DFT results

Crystal, Symmetry, Case, Method, Remark, Result
baddeleyite-type HfO2, -, "Sc-Sc pair (ScHf–ScHf), charge -1, spin 1/2, about C1 symmetry, nucleus: Hf with 7 O at 2.04 to 2.23 Å, 2.21 Å from the atom with the most spin", HSE06 hybrid DFT, this charge is never the stable one; the isotropic part lacks core polarization, ¹⁷⁷Hf principal hyperfine coupling constant (smallest in magnitude) -15.2 MHz; hafnium-177 hyperfine interaction tensor eigenvalue with the middle absolute value -16.0 MHz; largest-magnitude principal value of the ¹⁷⁷Hf hyperfine tensor -17.7 MHz
low-cristobalite SiO2(101) carrying 4.9 single (Q³) SiOH groups per 100 Å², -, "reaction O-Si(SiCl3)Cl2* + iPrOH → O-Si(SiCl3)Cl(OiPr)* + HCl (co-reactant's ligand exchange; following O-H* + Si2Cl6 → O-Si(SiCl3)Cl2* + HCl; the grafted Si is bonded to one O of the surface; SiCl3 = trichlorosilyl), 1.63 nm² supercell", transition-state theory on RPBE//r2SCAN+rVV10, r2SCAN+rVV10 missed its lab check on barriers; a higher saddle may lie on the way, "log10 reaction rate (s⁻¹ per free site, from the gas, 1 Torr, 100 °C) -10.7; log10 reaction rate (s⁻¹ per free site, from the gas, 1 Torr, 200 °C) -8.6; log10 reaction rate (s⁻¹ per free site, from the gas, 1 Torr, 300 °C) -7.3; log10 reaction rate (s⁻¹ per free site, from the gas, 1 Torr, 400 °C) -6.3"
sinoite (Si2N2O), -, "B-B pair (BSi–BSi), ground-state configuration in each charge state", HSE06 hybrid DFT, the supercell may bias an open shell's anisotropy; not checked against measurements, "linear strain dependence of the formation energy under in-plane biaxial tension on (001), defect charge -1, Fermi level pinned at the valence band edge 273 meV/%; slope of defect formation energy vs. tensile strain, uniaxial stress along [100], charge -1, Fermi level at the valence band edge 95 meV/%"
gas-phase dissociation AlMe2(hmds)⁻ → AlMe(hmds) + CH3⁻, -, hmds: bis(trimethylsilyl)amido, ωB97M-V//ωB97X-D3(BJ), not checked against measurements; the ion is at best metastable, dissociation energy at 0 K 3.50 eV
amorphous InZnO_x (In/Zn = 1/5), -, "Zn atom (bonded to 5 O; 3.79 Å from the defect) at interstitial H (charge -1; as H on metal; nearest metals In at 1.8 Å, Zn at 1.8 Å, Zn at 2.8 Å, Zn at 2.9 Å and Zn at 3.0 Å)", r2SCAN meta-GGA, such values missed their lab check; a learned potential made the glass; usually not the lowest form at this charge, QCC C_Q for Zn-67 33.4 MHz; quadrupolar asymmetry parameter ηQ 0.36
SrZrO3 perovskite with 1 W on Zr sites and 1 strontium vacancy per 8 f.u., -, "lowest-energy config. found, stress = 0, SG P1, pseudocubic a ≤ b ≤ c, single domain, 0 K, const. strain", DFT (PBEsol), "the same calculation in r2SCAN+rVV10 missed its lab check; the cell is polar, so this may be a frozen ferroelectric's response", average total (electronic + ionic) dielectric constant 47.6; static dielectric constant along a 58.7; static dielectric constant along b 47.5; static dielectric tensor component εcc 36.7
amorphous In-Ga-Zn oxide (In:Ga:Zn = 1:1:4), -, "O atom (bonded to 1 In, 1 Ga and 2 Zn; 2.81 Å from the defect) at an O vacancy holding one H (charge +1; as H on metal; the missing O was bonded to 1 Ga and 2 Zn; nearest metals Ga at 1.8 Å, Zn at 2.1 Å, Zn at 2.8 Å, Zn at 3.2 Å and Zn at 3.3 Å)", LAK on r2SCAN geometries, such values missed their lab check; a learned potential made the glass, ¹⁷O quadrupolar coupling constant C_Q 2.98 MHz
monoclinic HfO2(001) slab confined between the (001) faces of two Ti3AlC electrodes, -, C atom (bonded to 5 Ti at 2.02 to 2.12 Å and 1 La at 2.60 Å; bonded to the added La; 2.1 Å into the electrode from the electrode's outer plane) at La on Ti's site (0.5 Å outside the electrode's outer plane) in a stack, PBEsol ΔSCF on r2SCAN geometries, atoms' shifts narrowly missed their lab check; one small model of the interface; atoms move off their sites; the stack's own moments are left out, C 1s binding energy shift with respect to the same atom without the defect -0.15 eV; C 1s initial-state shift referenced to the same atom without the defect -0.11 eV; final-state contribution to the C 1s core-level shift relative to the same atom without the defect -0.04 eV
GeS2 glass, -, "reaction S-S + HBr → S-Br + H-S of one molecule with one S-S bond, single S–S bond (2.05 Å) chosen for a low TS energy, attacked S with 1 S and 1 Ge neighbours, leaving S with 1 S and 1 Ge neighbours at an angle of 101° to the bond", PBE0-D3(BJ) on r2SCAN+rVV10 geometries, "barely checked against measurements; a learned potential made the glass; other bonds change too; probably about 0.2 eV too low, to judge by coupled cluster on molecules; the highest of 2 saddles", E(TS) − E(free molecule) − E(empty glass) 0.75 eV; E_act with respect to the molecule's most favorable state next to the bond 1.26 eV
missing silicon atom near the interface of pseudomorphic Si0.5Ge0.5 on Si(001), -, "4.8 Å deep on the Si side of interface 1, 4 Si bonds at the site", r2SCAN meta-GGA, one site in one model; one charge is only metastable; a nearby site is lower; a lower state of another sort isn't counted; the same calculation in HSE06 missed its lab check, "E(+2/+1) − EV, with EV of Si0.5Ge0.5 -0.45 eV"
CH3CH2OH* on Ir(111) at an EtCp precoverage of 1.9 nm⁻², -, surface cell area 1.61 nm², optB88-vdW//rev-vdW-DF2, the same calculation in rev-vdW-DF2 missed its lab check on clean surfaces, "adsorption energy, with more negative values meaning stronger binding -0.81 eV"
aqueous-phase reaction of HF with SiF3-SiH(SiH3)2 (Si cluster model) that breaks the Si-Si bond, -, "associative attack at 1 molar etchant, with 3 more water molecules included explicitly", LC-ωPBE-D3(BJ)/SMD//B3LYP-D4, "this method missed its lab check; the change with temperature is unreliable; B3LYP-D4 and ωB97M-V disagree, so the saddle may be misplaced; a lower path may exist", common logarithm of the transition-state theory (TST) rate per bond per second in 1 molar etchant at 80 °C -4.2
OH-terminated amorphous Ta2O5 (4.7 OH nm⁻²), -, "surface O atom (bonded to 2 H and Ta; donating an H bond to O; 2.0 Å below the adsorbate-free surface's top heavy atom) beside reacted SiCl4 (split into Cl3Si (on O) and Cl (with no bond to the surface)), surface coverage 0.79 nm⁻²", PBEsol ΔSCF on r2SCAN+rVV10 geometries, "its lab check passed, but had no case like this; one small patch, and a learned potential made the glass; the surface is metastable, as it has a lower form; other products may be lower", "EB(O 1s) (adsorbate-free surface E_vac = 0, calibrated to one experimental line) 538.74 eV; ΔEB(O 1s) relative to the substrate line 3.40 eV"
reaction Ru(CO)2* → Ru(CO)* + CO* on Ru/Si-terminated CsCl-type RuSi(110) precovered with 8.2 SiCl per nm², -, surface cell area 0.97 nm², r2SCAN+rVV10//rev-vdW-DF2, "this method puts whole depositions too far uphill; the surface itself rearranges; the layer rearranges into a higher form than its reference, and a lower one may exist; the layer rearranges into a lower form than its reference; the layer has a lower arrangement that the search missed; the search may have missed a lower arrangement of the layer; the layer is metastable", ΔEr (each adsorbed species calculated separately) -3.08 eV
clean TiN(100), -, "etch step ClF3(g) → Cl (on 1 Ti) + 3 F (each on 1 Ti) (ClF3 breaking its Cl-F bond), 1.16 nm² surface cell", r2SCAN+rVV10, not checked against measurements; no saddle was found, activation barrier from the start of the path 0.00 eV
a free-standing (101) film of 6 cation layers cut from tetragonal (P42/nmc) Hf0.5Zr0.5O2, -, "indexed on a 3.6 × 3.6 × 5.2 Å cell, Hf and Zr in alternate planes, bare, doped with 1 Ca for Hf and 1 O vacancy per 45 Å² cell, dopants in the outermost cation layer", r2SCAN+rVV10, not checked against measurements; the doped film is only metastable, average effective coordination number of Ca 6.6; average nearest-neighbor bond length of Ca 2.409 angstrom; average Bader charge on the calcium atoms 1.62 e; d_min(Ca–V_O) 4.03 angstrom; mean bond-vector change far from the dopant atoms 0.01 angstrom
[SbOF4(OH)]²⁻ + 2 H⁺ + 2 e⁻ ⇌ [SbF4(OH)]²⁻ + H2O couple in water, -, -, PBE0-D3(BJ)/SMD//B3LYP-D4 with 12 explicit outer waters, the method's mean absolute error on like measurements is 0.19 V, standard reduction potential vs. SHE 0.67 V
β-Si3N4(0001) with 6.0 F and 6.0 NH per nm², -, "Hf atom (bonded to 4 Cl, and to F of the surface) of intact adsorbed HfCl4, coverage 0.67 per nm²", r2SCAN+rVV10, -, shortest Hf–Cl bond length 2.30 angstrom; d_max(Hf–Cl) 2.35 angstrom; Hf–F(surf) bond length 2.39 angstrom; vertical offset Δz from the highest non-H atom of the pre-adsorption surface 2.4 angstrom
amorphous In-Ga-Zn oxide (In:Ga:Zn = 3:2:1), -, "O atom (bonded to 2 In and 1 Ga at 1.82 to 2.14 Å), defect-free, quenched sample 4", HSE06 on r2SCAN geometries, such values missed their lab check; a learned potential made the glass, ¹⁷O quadrupolar coupling constant C_Q 5.53 MHz
surface reaction SiH4* → SiH3* + H* on silicon-terminated TaSi2(10-12) precovered with 3.9 N(CH3)2/nm², -, surface cell area 1.53 nm², harmonic transition-state theory on r2SCAN+rVV10//rev-vdW-DF2, "the same calculation in rev-vdW-DF2 missed its lab check on clean surfaces' barriers; the layer rearranges into a higher form than its reference, and a lower one may exist", log10(kf/s⁻¹) at 200 °C 12.8; log10(kf/s⁻¹) at 300 °C 12.8; log10(kf/s⁻¹) at 400 °C 12.9; log10 of the unblocked reaction probability per gas-surface encounter at 300 °C (no blocking by the layer) -0.8
splitting of surface-bound HI into adsorbed hydrogen and iodine atoms on Al-terminated Ni2Al3(10-11), -, -, harmonic transition-state theory on optB88-vdW//rev-vdW-DF2, the same calculation in rev-vdW-DF2 missed its lab check on barriers; the saddle is mainly another motion than the bond's breaking, "log10(kf/s⁻¹) at 200 °C 12.3; log10(kf/s⁻¹) at 300 °C 12.3; log10(kf/s⁻¹) at 400 °C 12.3; common logarithm of the rate constant of the back reaction in s⁻¹ per site, at 300 °C and unit coverages -7.1; log10 of the reactive sticking probability at 300 °C 0.0"
anatase TiO2, I41/amd, "Ni on Ti's site, charge -2, spin 1, about D2d symmetry, nucleus: Ti with 6 O at 1.83 to 2.00 Å, 3.74 Å from the atom with the most spin, mean of 4 alike", PBEsol on HSE06 geometries, not checked against measurements, nuclear quadrupole coupling constant CQ of ⁴⁷Ti -21.9 MHz
ordered inverse spinel Zn2SnO4, P4_122, "Sr dopant on a Zn site (SrZn), 4c Wyckoff site, 4 O neighbors, mean distance 1.99 Å", DD-RSH-CAM, the host's gap may be too wide, (+1/0) charge transition level above the VBM 0.96 eV; donor ionization energy (+1/0) 3.82 eV
reaction of BBr3 with (CH3)2NNH2 to form BBr2NHN(CH3)2 and HBr in the gas phase, -, -, ωB97M-V//ωB97X-D3(BJ), this method missed its lab check on activation energies, "ΔH‡ (298 K, singlet path, vs. separated reactants) -10.9 kJ mol⁻¹"